Task: estimate the r²SCAN+rVV10 result for In(Mg)⁰ in SnIn4Mg4 (space group I4/mmm, tetragonal) (27-atom cell).
Answer: DOS near E_F (about ±0.4 eV) 0.377 states/eV per atom

Task: estimate the v2-sregTM result for Be substituting for Pt in Pt3In2 (space group P63/mmc) (1 in 24).
Answer: DOS near E_F (about ±0.4 eV) 0.254 states/eV per atom

Task: estimate the r2SCAN result for InMoO4 (space group Cmmm, orthorhombic).
Answer: total magnetic moment per atom 0.17 μB/atom

Q: What does LDA give for the (11-20) surface of Cd4ZnSeTe4 (space group R3m) (4.5 Å film)?
A: The ionization energy is 5.72 eV.